- short-circuited W(110)/Pca2_1-Hf0.5Zr0.5O2(001)/W(110) heterostructure, 8 cation planes thick, ordered alloy, bcc W strained to fit the film, abrupt single-domain model, polarization counted from cubic fluorite, polarized from bottom to top, with one added O atom between cation planes 1 and 2 from the bottom, one per 79 Å², neutral cell: r2SCAN+rVV10 (remark: not checked against measurements) formation energy of the inserted oxygen atom relative to O2 at 0 K, uncorrected -1.01 eV, number of electrons donated by the defect to the bottom electrode's own atoms (Bader analysis) -0.38, electrons transferred from defect to top-electrode atoms (Bader) -0.15, Bader charge of the added O -1.24 e